First-principles data

Crystal  Symmetry  Functional  Result
cubic Au1 Cu1 Ti1 Zn1  F$\bar{4}$3m  rMS-RPBEl  formation enthalpy -0.33 eV/atom
MgTaPt2  P4/mmm  OFR2  density of electronic states g(E) within roughly 0.2 eV on either side of the Fermi level 0.358 states/eV per atom; ⟨v$_{F}$⟩ 6.727 10⁵ m/s